Relaxed structures from a DFT study of interstitial O at the threading mixed (a+c) dislocation in GaN (P63mc)

They can include metastable forms and reference structures, such as a clean host or a free molecule. Learned potentials proposed many of the starting structures, and made any amorphous part.

The defect in the dipole's cell (Ga336N336O, charge -2), relaxed in r2SCAN:
673
Lattice="19.2073 -19.3712 2.4399 18.9034 19.3712 -3.2153 0 0 10.3674" pbc="T T T"
N 17.022 11.961 -1.806
N 23.354 12.016 -1.809
N 20.207 11.985 -1.741
N 15.697 14.785 -1.708
Ga 28.005 7.492 -1.625
N 18.828 14.757 -1.616
N 21.97 14.774 -1.625
Ga 13.727 10.095 -1.464
Ga 26.444 10.19 -1.431
N 20.67 17.545 -1.41
N 17.52 17.556 -1.402
Ga 15.311 7.269 -1.341
Ga 24.889 7.461 -1.273
Ga 16.922 10.098 -1.227
Ga 23.3 10.18 -1.206
Ga 15.414 12.912 -1.225
Ga 24.95 12.936 -1.207
Ga 18.551 7.347 -1.129
Ga 21.745 7.407 -1.109
Ga 20.127 10.138 -1.139
Ga 18.617 12.894 -1.088
Ga 21.798 12.92 -1.084
Ga 23.475 4.69 -0.989
Ga 20.322 4.623 -0.926
Ga 17.263 15.68 -0.935
Ga 20.415 15.68 -0.91
Ga 28.916 1.348 -0.68
Ga 22.296 1.889 -0.657
Ga 25.442 2.025 -0.726
Ga 19.115 18.454 -0.689
Ga 35.358 0.952 -0.625
Ga 32.195 1.092 -0.571
Ga 19.137 1.833 -0.631
N 32.543 4.748 -0.539
Ga 24.214 -0.845 -0.352
Ga 27.272 -0.698 -0.419
N 7.08 4.651 -0.262
Ga 34.12 3.733 -0.202
Ga 12.853 0.544 -0.125
N 10.358 4.581 -0.086
Ga 26.171 -3.633 0.047
Ga 6.74 0.927 0.047
Ga 9.888 0.852 0.036
N 8.86 7.399 -0.024
Ga 3.578 0.933 0.06
N 29.474 4.819 0.078
Ga 31.025 3.767 0.155
N 10.528 10.191 0.174
Ga 16.789 -3.79 0.298
Ga 5.442 3.71 0.274
Ga 8.655 3.677 0.349
N 12.123 7.315 0.273
N 27.959 7.492 0.314
Ga 28.025 -6.307 0.399
N 13.736 4.401 0.442
Ga 7.205 6.482 0.479
N 13.746 10.137 0.51
N 26.4 10.205 0.513
N 31.934 -4.668 0.586
Ga 11.93 3.584 0.581
N 15.336 7.268 0.631
N 12.209 -4.757 0.692
N 26.572 4.669 0.686
Ga 10.425 6.422 0.68
Ga 29.584 6.579 0.724
N 24.88 7.431 0.672
N 16.93 10.111 0.737
N 23.279 10.183 0.743
N 15.4 12.942 0.745
N 24.902 12.966 0.742
Ga 15.401 -6.581 0.794
Ga 30.289 -3.643 0.753
N 18.564 7.332 0.833
N 21.749 7.389 0.844
N 20.121 10.142 0.817
N 17.12 4.505 0.934
Ga 12.084 9.204 0.94
N 18.595 12.917 0.872
N 21.765 12.942 0.869
Ga 31.446 -6.457 0.969
N 33.585 -1.744 1.028
N 20.347 4.59 1.034
N 23.498 4.639 0.962
Ga 28.012 9.278 0.973
N 17.177 15.719 1.026
N 20.356 15.715 1.045
Ga 28.173 3.712 1.139
Ga 13.674 6.291 1.061
N 7.557 -7.356 1.194
N 9.238 -4.647 1.241
Ga 13.85 -4.053 1.157
N 30.527 -1.564 1.201
N 25.506 1.879 1.241
N 28.767 1.85 1.17
Ga 26.502 6.519 1.189
Ga 15.293 9.158 1.248
Ga 13.728 12.015 1.209
Ga 12.282 -6.573 1.288
N 35.37 0.993 1.335
N 19.161 1.788 1.328
N 22.327 1.846 1.303
Ga 24.883 9.256 1.286
N 19.064 18.497 1.264
Ga 10.69 -9.224 1.422
Ga 33.343 -3.641 1.418
N 32.197 1.128 1.364
N 16.004 1.65 1.352
Ga 16.956 6.397 1.423
Ga 18.522 9.198 1.426
Ga 21.723 9.235 1.44
Ga 16.96 11.974 1.411
Ga 23.354 12.002 1.425
N 6.183 -4.586 1.483
N 27.393 -0.884 1.536
Ga 20.189 6.456 1.54
Ga 23.367 6.492 1.469
Ga 20.177 11.982 1.487
Ga 15.497 14.779 1.518
N 11.21 -1.971 1.552
N 24.24 -0.912 1.608
Ga 15.579 3.524 1.583
Ga 25.121 3.74 1.605
Ga 18.741 14.745 1.611
Ga 21.929 14.756 1.607
Ga 9.172 -6.489 1.739
N 8.072 -1.832 1.678
N 14.766 -1.353 1.698
N 17.896 -1.047 1.715
N 21.072 -0.953 1.652
Ga 18.8 3.658 1.739
Ga 21.988 3.709 1.741
N 34.104 3.782 1.735
Ga 10.841 -3.811 1.826
N 4.919 -1.814 1.766
Ga 35.174 -0.895 1.768
N 12.833 0.579 1.805
Ga 17.448 17.531 1.82
Ga 20.622 17.522 1.818
Ga 32.075 -0.768 1.859
N 19.859 -3.742 2.011
N 23.013 -3.698 1.95
N 26.234 -3.677 2.022
N 9.9 0.897 1.988
N 3.604 0.958 2.016
N 6.764 0.957 2.002
Ga 23.977 0.966 2.019
Ga 27.186 1.017 1.969
N 23.065 -14.717 2.129
Ga 7.784 -3.692 2.12
Ga 17.666 0.841 2.099
Ga 20.806 0.923 2.065
Ga 30.533 1.847 2.122
Ga 33.82 1.914 2.107
N 19.889 -14.722 2.177
N 21.614 -6.481 2.185
N 24.811 -6.455 2.189
N 16.764 -3.876 2.235
Ga 14.655 0.588 2.249
N 5.467 3.735 2.233
N 30.992 3.751 2.172
N 16.755 -14.684 2.33
N 21.618 -11.977 2.264
N 24.82 -11.965 2.27
N 20.081 -9.248 2.342
N 23.261 -9.22 2.27
N 18.466 -6.537 2.35
Ga 4.659 -3.674 2.257
Ga 29 -1.821 2.288
N 8.683 3.714 2.312
N 18.453 -11.979 2.394
N 26.478 -9.21 2.36
N 28.048 -6.467 2.373
Ga 19.553 -1.874 2.431
Ga 22.716 -1.823 2.374
Ga 25.88 -1.793 2.357
Ga 12.887 -1.395 2.399
Ga 9.717 -0.99 2.381
N 7.229 6.504 2.44
Ga 19.621 -18.448 2.532
N 29.627 -3.834 2.504
Ga 16.392 -2.029 2.522
Ga 3.369 -0.909 2.502
Ga 6.536 -0.914 2.455
N 11.955 3.609 2.536
N 16.925 -9.262 2.575
Ga 32.592 4.64 2.623
N 10.459 6.444 2.647
Ga 21.467 -15.676 2.723
N 15.307 -11.953 2.67
N 15.337 -6.557 2.733
Ga 21.483 -4.612 2.686
Ga 24.66 -4.572 2.687
Ga 11.566 1.711 2.722
Ga 8.389 1.833 2.735
Ga 2.047 1.856 2.739
Ga 5.217 1.867 2.721
N 29.522 6.565 2.659
Ga 18.318 -15.682 2.812
Ga 18.382 -4.681 2.841
Ga 20.046 -12.919 2.921
Ga 23.213 -12.899 2.859
Ga 21.689 -10.147 2.932
Ga 24.867 -10.119 2.935
N 13.78 -9.237 2.942
Ga 20.084 -7.408 2.936
Ga 23.236 -7.358 2.851
Ga 26.43 -7.336 2.943
N 31.379 -6.406 2.921
Ga 27.906 -4.59 2.858
N 12.114 9.211 2.914
N 27.964 9.265 2.913
N 13.728 -3.772 2.974
Ga 7.097 4.633 2.961
N 13.73 6.306 3.039
Ga 16.905 -12.909 3.113
N 12.181 -11.892 3.071
Ga 18.538 -10.172 3.083
Ga 28.081 -10.106 3.088
N 28.046 3.684 3.141
Ga 10.358 4.548 3.127
N 26.43 6.502 3.131
Ga 16.962 -7.446 3.2
N 12.216 -6.518 3.228
Ga 29.6 4.748 3.23
Ga 8.848 7.405 3.194
N 15.316 9.173 3.217
N 24.851 9.249 3.231
N 13.731 12.077 3.174
Ga 29.673 -7.292 3.254
Ga 15.317 -4.72 3.3
Ga 15.395 -10.164 3.38
N 10.632 -9.195 3.364
N 33.158 -3.575 3.361
N 16.976 6.384 3.387
N 23.322 6.468 3.416
N 18.534 9.199 3.386
N 21.714 9.229 3.392
Ga 10.488 10.23 3.397
N 16.978 11.995 3.377
N 20.191 11.992 3.443
N 23.351 12.01 3.374
Ga 13.775 -12.86 3.458
Ga 31.36 -4.487 3.535
N 15.53 3.528 3.527
N 25.021 3.697 3.54
N 20.173 6.436 3.495
Ga 12.076 7.316 3.482
N 15.503 14.84 3.48
Ga 13.837 -7.448 3.62
Ga 28.019 7.459 3.552
N 18.762 14.77 3.568
N 21.948 14.773 3.559
N 9.11 -6.448 3.683
N 35.12 -0.835 3.723
N 18.754 3.629 3.696
N 21.923 3.67 3.692
Ga 13.765 4.431 3.674
Ga 13.685 10.171 3.716
Ga 26.449 10.176 3.75
Ga 12.255 -10.119 3.777
N 10.742 -3.727 3.761
N 32.095 -0.609 3.782
Ga 15.299 7.296 3.841
N 20.653 17.545 3.773
N 17.482 17.57 3.776
Ga 12.353 -4.723 3.939
N 27.063 1.031 3.905
N 30.326 1.368 3.948
Ga 26.601 4.715 3.889
Ga 24.908 7.434 3.905
N 17.611 0.798 4.048
N 20.737 0.874 4.018
N 23.886 0.919 3.973
Ga 16.906 10.121 3.954
Ga 20.124 10.141 4.043
Ga 23.305 10.17 3.975
Ga 24.95 12.929 3.976
Ga 15.363 12.95 3.97
Ga 10.711 -7.413 4.073
N 7.713 -3.643 4.066
N 33.811 2.048 4.065
Ga 17.078 4.561 4.146
Ga 18.548 7.356 4.053
Ga 21.753 7.402 4.072
Ga 18.596 12.902 4.098
Ga 21.792 12.917 4.099
N 4.599 -3.635 4.208
N 28.839 -1.688 4.176
N 14.614 0.559 4.182
Ga 23.491 4.67 4.192
Ga 17.181 15.699 4.239
N 22.634 -1.876 4.326
N 25.773 -1.824 4.304
Ga 33.466 -1.769 4.272
N 12.83 -1.321 4.335
N 9.656 -0.939 4.341
Ga 20.324 4.623 4.257
Ga 20.386 15.68 4.27
Ga 7.583 -7.375 4.434
N 19.487 -1.93 4.384
N 6.477 -0.868 4.41
Ga 25.433 1.958 4.44
Ga 28.61 2.078 4.363
N 19.643 -18.417 4.489
Ga 9.264 -4.682 4.484
N 16.384 -2.108 4.472
N 3.315 -0.868 4.456
Ga 22.29 1.884 4.529
Ga 19.099 18.454 4.493
N 21.421 -4.658 4.636
N 24.605 -4.608 4.637
Ga 30.316 -0.578 4.557
Ga 35.331 0.952 4.555
Ga 32.194 1.193 4.614
Ga 15.983 1.726 4.574
Ga 19.133 1.834 4.552
N 32.565 4.805 4.584
N 21.487 -15.651 4.678
Ga 6.169 -4.609 4.72
N 11.503 1.791 4.68
N 2 1.896 4.693
N 5.174 1.906 4.676
N 8.35 1.88 4.692
N 18.325 -15.652 4.763
N 23.227 -12.88 4.814
N 23.214 -7.377 4.809
N 18.302 -4.739 4.784
N 27.862 -4.53 4.796
Ga 11.156 -2.064 4.785
Ga 24.185 -0.863 4.845
Ga 27.264 -0.724 4.776
N 20.043 -12.903 4.871
N 21.677 -10.146 4.884
N 24.879 -10.107 4.894
N 20.039 -7.43 4.884
N 26.448 -7.32 4.913
Ga 8.038 -1.87 4.905
Ga 14.738 -1.272 4.936
Ga 17.876 -0.985 4.937
Ga 21.041 -0.912 4.879
N 7.081 4.659 4.923
N 18.508 -10.172 5.029
Ga 4.883 -1.839 4.995
Ga 34.118 3.765 4.977
N 16.886 -12.891 5.057
N 28.11 -10.095 5.056
N 16.898 -7.474 5.142
Ga 12.851 0.545 5.06
N 10.356 4.588 5.098
Ga 18.088 -17.518 5.238
N 29.709 -7.269 5.23
N 15.202 -4.811 5.236
Ga 19.849 -3.702 5.242
Ga 22.988 -3.662 5.173
Ga 26.179 -3.613 5.239
Ga 3.573 0.933 5.244
Ga 6.737 0.927 5.231
Ga 9.886 0.853 5.22
N 29.44 4.889 5.176
N 8.864 7.422 5.163
N 15.349 -10.17 5.321
Ga 19.931 -14.757 5.411
Ga 23.097 -14.739 5.359
N 13.734 -12.861 5.396
Ga 21.618 -6.453 5.418
Ga 24.798 -6.407 5.426
Ga 29.388 -3.337 5.357
N 10.542 10.247 5.371
Ga 21.647 -11.985 5.496
Ga 24.834 -11.958 5.497
Ga 23.271 -9.201 5.5
N 31.229 -4.336 5.508
Ga 16.789 -3.794 5.481
Ga 5.442 3.713 5.458
Ga 8.654 3.68 5.533
N 12.121 7.33 5.456
N 27.932 7.525 5.49
Ga 16.807 -14.744 5.567
Ga 18.499 -12.003 5.63
Ga 20.108 -9.241 5.577
Ga 26.476 -9.158 5.584
N 13.767 -7.476 5.559
Ga 18.491 -6.51 5.59
Ga 28.028 -6.313 5.621
Ga 31.107 4.265 5.582
N 13.731 4.407 5.623
N 12.199 -10.131 5.718
Ga 7.211 6.494 5.663
N 13.746 10.158 5.682
N 26.391 10.219 5.693
Ga 16.972 -9.277 5.813
Ga 11.928 3.587 5.763
N 26.508 4.753 5.81
N 15.331 7.274 5.811
N 24.857 7.459 5.848
Ga 15.367 -11.998 5.895
N 12.206 -4.765 5.875
Ga 10.425 6.431 5.863
Ga 29.556 6.656 5.916
N 16.932 10.113 5.918
N 23.271 10.192 5.924
N 15.43 12.95 5.934
N 24.901 12.97 5.924
N 10.647 -7.425 6.012
Ga 15.397 -6.589 5.978
N 18.56 7.334 6.014
N 21.738 7.399 6.024
N 20.118 10.144 5.998
Ga 31.277 -6.24 6.07
N 17.115 4.507 6.115
N 23.474 4.666 6.138
Ga 12.087 9.221 6.124
N 18.606 12.917 6.056
N 21.767 12.944 6.052
Ga 13.837 -9.275 6.183
N 33.508 -1.65 6.226
N 20.338 4.595 6.215
Ga 13.672 6.296 6.243
Ga 28.003 9.305 6.16
N 17.234 15.729 6.193
N 20.376 15.718 6.223
Ga 12.251 -11.942 6.312
Ga 13.849 -4.061 6.337
N 30.433 -1.063 6.336
N 28.743 2.08 6.319
N 7.557 -7.368 6.376
N 9.235 -4.652 6.424
N 25.467 1.968 6.391
Ga 28.122 3.926 6.39
Ga 26.47 6.565 6.385
Ga 15.294 9.163 6.426
Ga 13.748 12.029 6.365
N 19.083 18.501 6.446
Ga 12.279 -6.581 6.471
Ga 33.111 -3.524 6.548
N 35.347 1.022 6.515
N 16.001 1.651 6.535
N 19.155 1.792 6.511
N 22.314 1.862 6.485
Ga 24.873 9.274 6.47
Ga 10.689 -9.237 6.604
N 32.166 1.333 6.563
Ga 16.953 6.399 6.604
Ga 18.523 9.197 6.609
Ga 21.719 9.24 6.623
Ga 16.976 11.966 6.598
Ga 23.354 12.008 6.609
N 6.176 -4.591 6.667
N 11.209 -1.975 6.735
N 27.212 -0.61 6.684
Ga 20.183 6.46 6.722
Ga 23.352 6.512 6.651
Ga 20.184 11.98 6.671
Ga 15.59 14.782 6.693
N 21.052 -0.945 6.835
N 24.188 -0.87 6.795
Ga 15.579 3.524 6.768
Ga 25.099 3.805 6.784
Ga 18.774 14.744 6.792
Ga 21.941 14.758 6.789
Ga 9.171 -6.495 6.922
N 4.912 -1.817 6.949
N 8.069 -1.835 6.862
N 14.764 -1.351 6.881
N 17.889 -1.044 6.898
Ga 18.796 3.661 6.921
Ga 21.978 3.721 6.924
N 34.103 3.844 6.919
Ga 10.839 -3.815 7.009
Ga 35.149 -0.869 6.952
Ga 32.046 -0.598 7.044
N 12.83 0.575 6.989
Ga 17.481 17.529 7.006
Ga 20.635 17.522 7.001
N 22.973 -3.684 7.124
O 28.731 -3.091 7.061
N 18.04 -17.465 7.193
N 19.846 -3.738 7.192
N 26.112 -3.608 7.176
N 9.898 0.893 7.171
Ga 20.801 0.929 7.248
N 3.6 0.956 7.199
N 6.761 0.954 7.185
Ga 23.975 1.004 7.203
Ga 27.151 1.247 7.187
N 23.066 -14.712 7.314
Ga 7.78 -3.696 7.303
Ga 17.662 0.843 7.282
Ga 33.833 1.985 7.318
N 19.887 -14.721 7.361
N 21.623 -11.974 7.448
N 21.617 -6.478 7.371
N 24.819 -6.429 7.384
N 16.759 -3.874 7.418
Ga 4.649 -3.678 7.439
Ga 28.899 -1.227 7.351
Ga 14.653 0.588 7.432
Ga 30.536 2.146 7.353
N 5.467 3.733 7.416
N 30.999 4.027 7.398
N 16.756 -14.676 7.513
N 24.829 -11.947 7.456
N 20.086 -9.246 7.525
N 23.268 -9.211 7.454
N 26.502 -9.152 7.545
N 18.469 -6.534 7.533
Ga 25.848 -1.724 7.503
N 8.682 3.711 7.496
N 18.46 -11.975 7.575
N 28.116 -6.298 7.579
Ga 19.543 -1.871 7.614
Ga 22.694 -1.811 7.556
Ga 12.888 -1.4 7.583
Ga 9.716 -0.993 7.564
Ga 6.533 -0.917 7.637
N 7.231 6.502 7.623
Ga 19.608 -18.448 7.716
Ga 16.389 -2.027 7.705
Ga 3.361 -0.911 7.684
N 11.955 3.604 7.719
N 15.331 -11.928 7.84
N 16.933 -9.253 7.755
N 10.46 6.437 7.829
N 29.517 6.639 7.847
Ga 21.467 -15.674 7.906
N 15.338 -6.553 7.916
Ga 21.465 -4.608 7.869
Ga 24.619 -4.539 7.872
Ga 11.564 1.707 7.905
Ga 8.388 1.83 7.918
Ga 2.043 1.854 7.921
Ga 5.215 1.864 7.904
Ga 32.665 4.73 7.91
Ga 18.315 -15.681 7.995
Ga 23.221 -12.89 8.042
Ga 23.247 -7.35 8.038
Ga 18.377 -4.679 8.024
Ga 20.051 -12.917 8.104
Ga 21.696 -10.143 8.116
Ga 24.886 -10.091 8.116
N 13.783 -9.231 8.124
Ga 20.087 -7.406 8.119
Ga 26.482 -7.253 8.132
N 31.44 -6.27 8.063
Ga 27.907 -4.369 8.124
Ga 7.097 4.63 8.143
N 12.126 9.192 8.097
N 27.958 9.295 8.098
N 13.726 -3.77 8.153
N 27.982 3.894 8.243
N 13.733 6.295 8.222
Ga 16.918 -12.899 8.295
N 12.185 -11.876 8.256
Ga 18.544 -10.167 8.266
Ga 28.095 -10.071 8.274
Ga 10.358 4.542 8.309
N 26.4 6.56 8.326
N 13.839 11.943 8.336
Ga 16.966 -7.439 8.382
Ga 29.735 -7.196 8.441
N 12.216 -6.515 8.411
Ga 8.851 7.4 8.375
N 15.349 9.127 8.396
N 24.841 9.273 8.416
N 10.629 -9.186 8.546
Ga 15.315 -4.716 8.484
N 33.309 -3.542 8.502
Ga 29.526 4.838 8.512
Ga 13.819 -12.781 8.64
Ga 15.408 -10.142 8.562
N 16.985 6.369 8.57
N 23.309 6.486 8.6
N 18.546 9.186 8.569
N 21.714 9.232 8.575
Ga 10.497 10.222 8.566
N 15.532 3.523 8.712
N 25.002 3.753 8.729
N 20.173 6.434 8.678
Ga 12.077 7.302 8.664
Ga 13.839 -7.442 8.803
N 9.109 -6.445 8.865
N 10.742 -3.727 8.944
N 35.168 -0.823 8.901
N 18.755 3.625 8.88
N 21.918 3.676 8.877
Ga 13.766 4.423 8.858
Ga 12.257 -10.097 8.963
Ga 31.656 -4.469 8.978
N 32.106 -0.631 8.967
Ga 12.354 -4.72 9.122
N 28.996 -0.546 9.133
N 27.034 1.174 9.126
Ga 26.586 4.76 9.097
N 7.715 -3.642 9.249
N 17.613 0.799 9.232
N 20.742 0.878 9.202
N 23.904 0.95 9.16
Ga 10.711 -7.406 9.258
N 30.207 -3.336 9.255
N 33.833 2.011 9.264
N 30.638 2.125 9.333
Ga 17.083 4.553 9.332
N 4.606 -3.633 9.389
Ga 33.545 -1.766 9.435
N 14.616 0.559 9.365
N 22.653 -1.86 9.513
N 25.819 -1.808 9.474
N 12.833 -1.323 9.519
N 9.658 -0.94 9.524
Ga 7.581 -7.366 9.619
N 19.495 -1.924 9.569
Ga 30.51 -1.511 9.64
N 3.323 -0.867 9.638
N 6.481 -0.868 9.593
N 19.633 -18.417 9.671
Ga 9.266 -4.68 9.668
N 16.387 -2.105 9.655
N 21.411 -4.651 9.821
N 24.565 -4.594 9.83
Ga 15.985 1.724 9.759
N 21.486 -15.653 9.86
N 18.326 -15.645 9.946
Ga 6.173 -4.607 9.904
N 11.504 1.789 9.863
N 2.009 1.896 9.875
N 5.178 1.904 9.859
N 8.352 1.877 9.875
N 23.227 -12.883 9.996
N 23.216 -7.377 9.992
N 18.3 -4.735 9.968
N 27.721 -4.576 9.989
Ga 11.157 -2.064 9.969
N 20.047 -12.9 10.054
N 21.68 -10.145 10.067
N 24.878 -10.116 10.074
N 20.042 -7.426 10.067
N 26.448 -7.35 10.087
Ga 8.04 -1.87 10.088
Ga 14.74 -1.271 10.12
Ga 17.88 -0.984 10.121
Ga 21.051 -0.906 10.063
N 16.894 -12.87 10.24
N 18.513 -10.164 10.212
N 28.117 -10.097 10.239
Ga 4.888 -1.839 10.178
N 16.901 -7.465 10.325
Ga 18.084 -17.511 10.421
N 29.773 -7.253 10.417
N 15.201 -4.803 10.419
Ga 19.844 -3.698 10.428
Ga 22.973 -3.653 10.36
Ga 23.096 -14.741 10.541
N 15.358 -10.148 10.503
Ga 19.934 -14.755 10.594
N 13.758 -12.804 10.579
Ga 21.622 -6.449 10.599
Ga 24.809 -6.405 10.592
Ga 21.649 -11.984 10.68
Ga 24.832 -11.964 10.678
Ga 23.274 -9.201 10.681
N 13.77 -7.464 10.742
Ga 16.823 -14.721 10.753
Ga 18.508 -11.994 10.815
Ga 20.113 -9.236 10.761
Ga 26.473 -9.173 10.762
Ga 18.494 -6.505 10.774
N 12.205 -10.102 10.9
Ga 16.981 -9.265 10.999
Ga 15.389 -11.965 11.097
N 10.648 -7.413 11.196
Ga 13.844 -9.259 11.37
Ga 12.258 -11.909 11.5
N 18.06 -17.463 12.374
